Calculated properties

the product complex for the gas-phase protonolysis reaction Pt(CH<sub>2</sub>CHCH<sub>2</sub>)<sub>2</sub> + CH<sub>3</sub>SH → Pt(CH<sub>2</sub>CHCH<sub>2</sub>)(CH<sub>3</sub>S) + CH<sub>3</sub>CHCH<sub>2</sub> (calculated as a singlet) was studied in ωB97X-D3(BJ), where its length of the Pt–C bond that is cleaved in the reaction equals 2.18 Å, its Pt-C Mayer bond order (bond broken by the reaction) equals 1.09, its length of the H–S bond that is cleaved in the reaction equals 3.08 Å, its H-S Mayer bond order (bond broken by the reaction) equals 0.00, its r(Pt–S) for the bond made in the reaction equals 2.30 Å and its MBO(Pt–S) for the bond formed during the reaction equals 0.92.
CF<sub>2</sub>/Cl-covered GaN(0001), 3 Cl per 4 top Ga (associative (non-dissociative) adsorption at 0.95 nm⁻²) was studied in r2SCAN+rVV10 (remark: not checked against measurements; the slab has an unscreened polarization field; a bond of the surface opens), where its adsorption energy, negative when adsorption is favourable equals -0.97 eV.
Within RPBE on rescaled r2SCAN geometries, an unsupported nanowire of diameter 0.76 nm with its axis along [100], made of cubic tantalum carbide TaC (Fm-3m) (18-atom Ta<sub>9</sub>C<sub>9</sub> repeat unit) (remark: this method missed its lab check on elements' work functions) is found to have a WF of 3.45 eV.
An O atom (neighbours Ga at 1.82 Å (which has 5 O), Ga at 1.90 Å (5 O), In at 2.14 Å (4 O); 3.18 Å from the defect) at an O vacancy holding one H (charge 0; as H on metal; the missing O was bonded to 1 In and 3 Ga; nearest metals Ga at 1.4 Å, Ga at 2.2 Å, In at 2.3 Å, Ga at 2.7 Å and Ga at 3.3 Å) in non-crystalline In-Ga oxide of metal composition In:Ga = 1:2 was studied in LAK on r2SCAN geometries (remark: not checked against measurements; a learned potential made the glass; it may ionize in a larger cell; this form is never the stable one in HSE06), where its isotropic component of the ¹⁷O hyperfine tensor equals -90.0 MHz, its smallest-magnitude principal value of the ¹⁷O hyperfine tensor equals -79.0 MHz, its intermediate-magnitude principal component of the oxygen-17 hyperfine interaction equals -80.0 MHz and its largest-magnitude principal value of the ¹⁷O hyperfine tensor equals -111 MHz.
Within DFT (r2SCAN), cubic intermetallic Al<sub>3</sub>Sc (Pm-3m) (L1₂, equal biaxial tensile strain within (110), zero stress normal to the plane) (remark: past the first instability in r2SCAN) is found to have a through-thickness strain at 14% equibiaxial strain of -3.6 %, a through-thickness strain at 16% equibiaxial strain of -4.0 %, a through-thickness strain at 18% equibiaxial strain of -4.3 %, a through-thickness strain at 20% equibiaxial strain of -4.6 %, a through-thickness strain at 22% equibiaxial strain of -5.0 % and a through-thickness strain at 24% equibiaxial strain of -5.3 %.
A Si atom (bonded to 2 H and 2 I) of intact adsorbed SiH2I2 on pristine Si<sub>0.5</sub>Ge<sub>0.5</sub>(100) with buckled dimers in a p(2×2) arrangement (at a coverage of 0.82/nm²) was studied in PBEsol ΔSCF on r2SCAN+rVV10 geometries (remark: its lab check passed, but had no case like this; one random arrangement of the alloy; at best metastable, as a reacted form is lower; less sure, as electrons probably drifted into a level that the hole pulls down), where its Si 2p3/2 BE (vs. E<sub>vac</sub> of the adsorbate-free surface, one-point calibration to experiment) equals 106.64 eV and its ΔBE(Si 2p3/2) vs. the substrate peak equals 2.35 eV.
Within HSE06-D3(BJ)//r2SCAN+rVV10, the reaction O-H* + Ta(NtBu)(NEt2)3 → O-Ta(NtBu)(NEt2)2* + HNEt2 (first ligand exchange) on hydroxylated monoclinic ZrO2(-111), with 4.5 bridging OH per nm² (1.33 nm² cell) (remark: r2SCAN+rVV10 missed its lab check on barriers; a barrierless path may exist) is found to have an activation energy from the adsorbed state of 0.04 eV, a ΔE‡ measured from the infinitely separated reactants of -1.80 eV, a ΔE‡_rev (adsorbed products) of 1.12 eV and a maximum uphill energy along the full pathway through desorption, from any state to any later one of 0.27 eV.
Si3Ge (P-4m2) with Cd on 2.08% of the Si sites (7.5×10²⁰ cm⁻³) (ordered alloy, periodic array of neutral dopants, site beside 2 Si and 2 Ge, at the undoped r2SCAN lattice, site symmetry mm2, no spin-orbit coupling) was studied in HSE06 on r2SCAN geometries (remark: not checked against measurements; another form is close in energy, and other methods may prefer it), where its rigid-band E<sub>V</sub> − E<sub>F</sub> of the undoped host at the same hole density equals 0.423 eV and its g(E<sub>F</sub>) of the undoped host in the rigid-band model at equal hole concentration equals 5.9e+21 per eV per cm³.
an O vacancy near the interface of SiO2 on Si0.75Ge0.25(110) strained to Si (4.3 Å into the amorphous SiO2 from interface 1, at a site bonded to 2 Si) was studied in hybrid DFT (HSE06) (remark: one site in one model), where its total spin moment in charge state +2 equals 0.00 μB and its minimum Si–Si distance across the vacancy (q = +2) equals 4.83 Å.
Within r2SCAN ΔSCF on HSE06 geometries, an Al atom (bonded to 4 O at 1.73 to 1.81 Å; 2.1 Å from the defect's centre; 4.0 Å into the amorphous Al2O3 from the interface) at an O vacancy (charge +2; 4.4 Å into the amorphous Al2O3 from the interface) in a stack of amorphous Al<sub>2</sub>O<sub>3</sub> layer on beta-Ga<sub>2</sub>O<sub>3</sub>(-201) (remark: atoms' shifts narrowly missed their lab check; one small model of the interface; the glass has partly ordered; the frozen core made Al's shifts 12% off in test molecules) is found to have a ΔBE(Al 2p) vs. the interior mean of defect-free amorphous Al<sub>2</sub>O<sub>3</sub> of 1.39 eV.
Within r2SCAN+rVV10, polar orthorhombic (Pca21) Hf0.5Zr0.5O2 with Gd on 12.5% of the cation sites and compensating vacancies on 3.12% of the O sites (clamped to the polar phase's (001) plane at +2% biaxial strain, in its own lowest orientation, one quasi-random Hf14Zr14Gd4O62 cell) (remark: not checked against measurements; 4f levels left out) is found to have a calculated energy gap (counting any defect levels) of 4.15 eV.
wurtzite-type ZnS with cadmium substituted on 4.17% of the cation sites (fully relaxed, one Zn<sub>46</sub>Cd<sub>2</sub>S<sub>48</sub> SQS, lowest unconstrained polarization switching pathway found for 48 f.u.) was studied in DFT (LDA) (remark: not checked against measurements), where its polarisation switching barrier equals 87.7 meV per formula unit.
Within r2SCAN ΔSCF, Mg on Ga's site next to S on As's site in zinc-blende GaAs (F-43m) (charge 0, atom: As with 3 Ga at 2.42 to 2.43 Å and 1 Mg at 2.55 Å, 2.5 Å from the defect) (remark: such values missed their lab check; one k-point can split like atoms by about 0.3 eV) is found to have an As 3d binding energy shift with respect to the pristine bulk of -0.43 eV, an As 3d initial-state CLS vs. defect-free bulk of -0.52 eV and a core-hole screening component of the arsenic 3d XPS chemical shift vs. the defect-free crystal of 0.09 eV.
the MoSi<sub>2</sub>(001)/Pca2_1-HfO<sub>2</sub>(001)/MoSi<sub>2</sub>(001) junction in short circuit with Si termination of both electrodes (8 cation planes thick, tetragonal MoSi2 strained to fit the film, abrupt single-domain model, polarization counted from cubic fluorite) was studied in TASK on r2SCAN+rVV10 geometries (remark: the same calculation in r2SCAN+rVV10 missed its lab check; includes any change in the interface's bonding), where its ferroelectric modulation of the electron barrier height (polarisation away from minus towards the electrode) equals -1.05 eV.
Within DD-PBE0 on HSE06 geometries, iron incorporated on the silicon sublattice in 3C-SiC (3C polytype, charge 0, spin 2, about C3v symmetry, nucleus: C with 3 Si at 1.86 to 1.89 Å and 1 Fe at 1.97 Å, 1.97 Å from the atom with the most spin, mean of 3 alike) (remark: may be spin-contaminated) is found to have an isotropic ¹³C hyperfine coupling constant of 3.69 MHz, a dipolar ¹³C hyperfine coupling constant T (A∥ = a<sub>iso</sub> + 2T) of 3.53 MHz and a Voronoi spin population of the atom of 0.132 electrons.
Within DFT (r2SCAN), interstitial Al in α-Al2O3 (R-3c) (net spin 1 μB at charge +2 and 0 μB at charge +1) (remark: one charge is never the lowest (negative U); such barriers missed their lab check, and real ones can be far lower) is found to have a classical e⁻ capture barrier (CCD curve crossing, q<sub>initial</sub> = +2) of 0.00 eV, a Marcus electron-capture barrier, q = +2 of 0.00 eV, a classical hole-capture energy barrier from the crossing of the configuration-coordinate curves, initial charge +1 of 2.34 eV and a Marcus barrier for hole capture in charge state +1 of 2.17 eV.
Nitrogen incorporated on the oxygen sublattice neighboring nitrogen incorporated on the oxygen sublattice in rhombohedral perovskite LaAlO<sub>3</sub> (charge 0, C1 symmetry, local vibrational mode: the only one found about its light atoms) was studied in DFT (r2SCAN), where its mode kinetic energy fraction on Al at 1.86 Å from the defect's N equals 0.29, its fraction of the mode's kinetic energy on the other of the two defect N atoms equals 0.17, its kinetic energy distribution (KED) fraction for one oxygen atom in the vicinity of the defect equals 0.17 and its mode kinetic energy fraction on one of the two defect N atoms equals 0.14.
Within DFT-PBEsol, the band of the skeletal bend at CH bonded to two C and Cu (2 modes per cell) at the reacting site after the step RuCp2 → Ru(C5H5)* + C5H5* on clean Cu(111) surface (0.9 nm² surface cell) (remark: not checked against measurements; the product may have lower forms) is found to have a per-cell infrared absorption intensity for light polarized normal to the surface of 0.0 km/mol.
Within DFT-PBEsol, W occupying Si sites at the (211) twin boundary of C11b MoSi<sub>2</sub> (one solute per 0.85 nm² of boundary area) (remark: not checked against measurements) is found to have a min E<sub>seg</sub> vs. substitutional solute in bulk MoSi<sub>2</sub> (E<sub>seg</sub> < 0: segregation favored) of -2.83 eV.
A surface O atom (bonded to H and In, and to Si of the adsorbate; 0.8 Å above the adsorbate-free surface's top heavy atom) beside the adsorbed product of the step O-H* + Si2Cl6 → O-Si(SiCl3)Cl2* + HCl (SiCl3 = trichlorosilyl) on hydroxyl-terminated bixbyite In<sub>2</sub>O<sub>3</sub>(111) with 3.4 bridging OH groups per square nanometer (at a coverage of 0.56/nm²) was studied in r2SCAN on r2SCAN+rVV10 geometries (remark: the product may have lower forms), where its initial-state Bader charge of O (no core hole) equals -1.39 e and its q<sub>Bader</sub>(O) with the core hole (hole charge included) equals -1.06 e.
A magnesium substitutional neighboring interstitial carbon in cubic C (Fd-3m) (charge -1, spin 1/2, about Cs symmetry, nucleus: Mg with 11 C at 1.88 to 2.58 Å, part of the defect, 3.57 Å from the atom with the most spin) was studied in hybrid DFT (HSE06), where its ²⁵Mg nuclear quadrupole coupling constant equals 19.1 MHz, its EFG asymmetry parameter η equals 0.14 and its Voronoi spin population of the atom equals 0.001 electrons.
a free-standing (11-20) film of 8 cation layers cut from hexagonal (P-3m1) La2O3 (indexed on a 3.9 × 3.9 × 6.1 Å cell, with 2 H2O taken up on each face per 41 Å² cell) was studied in r2SCAN+rVV10 (remark: not checked against measurements; sensitive to the arrangement of H; the k-mesh can miss a band edge), where its E<sub>vac</sub> − E<sub>CBM</sub>(bulk) averaged over both faces equals 0.69 eV.
Within HISS, tungsten incorporated on the hafnium sublattice neighboring a vacant oxygen site in baddeleyite-type HfO<sub>2</sub> (3-fold Hf-coordinated O site, mean distance 2.08 Å, total magnetic moment 1 μB for q = +3 and 2 μB for q = +2) (remark: the spin is unsure; the pair isn't bound at some charges; from an extrapolated curve; such barriers missed their lab check, and real ones can be far lower) is found to have a classical e⁻ capture barrier (CCD curve crossing, q<sub>initial</sub> = +3) of 1.09 eV.
Within HSE06 on r2SCAN geometries, GaAs (F-43m) with F on 6.25% of the As sites (1.4×10²¹ cm⁻³) (ordered neutral dopants, lattice constants fixed at pristine r2SCAN values, dopant site symmetry mm2, SOC neglected) (remark: not checked against measurements) is found to have a calculated band gap of the pristine host of 1.300 eV.
Within LAK on r2SCAN geometries, ZnTe (F-43m) with Na on 6.25% of the Zn sites (1.1×10²¹ cm⁻³) (periodic array of neutral dopants, at the undoped r2SCAN+rVV10 lattice, no spin-orbit coupling) (remark: not checked against measurements) is found to have a distance of E<sub>F</sub> below the VB edge of 0.215 eV and a height of the conduction-band minimum (CBM) above the Fermi energy of 2.369 eV.
thermal ALD growth of NiSi on Ni,Si-terminated NiSi (010) (b < a < c) with Ni(CH<sub>2</sub>CHCH<sub>2</sub>)<sub>2</sub> as the first reactant and SiH<sub>3</sub>CH<sub>3</sub> as the second (doses: 10 Pa for 2 s then 100 Pa for 10 s, with 5 s purges) was studied in a mean-field microkinetic model on rev-vdW-DF2 (worse than guessing on published processes) (remark: this model missed its lab check; growth from the precursor alone may be false; the precursor already loosens a ligand as it lands; the model has no sink for the precursor's carbon, so any that stays limits growth; saturation is unsure, as dense layers rebuild the surface; unlimited, CVD-like growth from an endless supply of gas, off the film's composition, with solid C favoured), where its net growth per cycle of nickel at a deposition temperature of 300 °C equals 140 atoms/nm², its net growth per cycle of silicon at a deposition temperature of 300 °C equals 290 atoms/nm², its net growth per cycle of nickel at a deposition temperature of 400 °C equals 12000 atoms/nm² and its net growth per cycle of silicon at a deposition temperature of 400 °C equals 24000 atoms/nm².
Platinum incorporated on the magnesium sublattice in periclase (MgO) (charge +2, atom: O with 1 Pt at 2.05 Å and 5 Mg at 2.14 to 2.23 Å, 2.0 Å from the defect) was studied in HSE06 ΔSCF on r2SCAN geometries (remark: such values missed their lab check), where its O 1s binding energy shift with respect to the pristine bulk equals 1.75 eV.
interfacial Al at coincident Ru(0001)/3C-SiC(111) (Si-terminated) (areal solute density 1/0.76 nm⁻², commensurate 4:3 surface cells, θ = 30°, ε(SiC) = 1.4%, 1.4%) was studied in DFT-PBEsol (remark: the same calculation in r2SCAN missed its lab check; an idealized interface, with no sites tried inside the SiC; a lower, rearranged form on a fracture surface isn't counted; includes a transfer of charge that parted faces wouldn't have), where its free-surface minus interface segregation energy per solute atom (Rice-Wang, negative = embrittling), with the solute on the SiC fracture surface equals -0.40 eV.
Chromium diffusing by the vacancy mechanism in cubic intermetallic IrAl (Pm-3m) (on the Ir sublattice, in a pair with one Ir vacancy) was studied in DFT (r2SCAN) (remark: not checked against measurements; the ideal crystal is unstable in this method), where its impurity–vacancy binding energy (positive if attractive) equals 0.15 eV.
interstitial O in amorphous Ga-Zn oxide (Ga:Zn = 2:1) (at a site where it rests at charge 0 as a peroxide ion, with O bonded to Ga at 1.96 Å, Zn at 2.02 Å, and O bonded to Zn at 1.98 Å, Ga at 1.98 Å) was studied in HSE06 (relaxed in HSE06) (remark: a learned potential made the glass; not checked against measurements, and a related check on crystals missed; the RPA puts such levels lower in energy; one site in one model; includes a lasting rearrangement of the glass), where its (0/2-) level's depth below the conduction band minimum equals 1.68 eV.
one adsorbed Mg atom on an Ta(100) substrate was studied in r2SCAN+rVV10, where its d<sub>min</sub>(adatom–Ta) at the saddle point of the lowest-energy hopping path equals 2.95 Å, its height above the topmost atom of the clean surface at the saddle point of the lowest-barrier hop equals 2.44 Å, its Bader charge in the transition state (TS) of the easiest hop equals 0.55 e and its absolute Hirshfeld spin moment of the adatom at the saddle point of the easiest hop equals 0.00 μB.
Within r2SCAN+rVV10, a surface O atom (bonded to 2 Ti, and to Hf of the adsorbate; 1.3 Å below the adsorbate-free surface's top heavy atom; one of 2 alike) beside intact adsorbed HfBr4 on hydroxylated anatase TiO<sub>2</sub> (001) facet with 4.7 singly coordinated OH groups per nm² (at a coverage of 0.78/nm²) (remark: the real surface's full reconstruction is left out) is found to have an O-Ti bond length (min) of 1.85 Å, a length of the longest oxygen–titanium bond of 2.04 Å and an O(surface)-Hf(adsorbate) bond distance of 2.08 Å.